DFT (r2SCAN) run on TiSnO4 (I41/amd), on the lattice of HfSnO4 (remark: doubtful: two programs disagree under PBEsol) finished: computed bandgap energy = 2.9 eV